Calculated properties

[PET-OMAD-S (machine-learned potential)] Al2CO in I-42d, +2% uniaxial strain along [100]: mean κ_lat (T = 300 K) = 37.37 W/(m·K), 300 K lattice thermal conductivity (LTC) transverse to the c axis = 36.22 W/(m·K), κL,c(300 K) = 39.68 W/(m·K), average lattice thermal conductivity of the isotopically pure crystal at 300 K = 37.43 W/(m·K)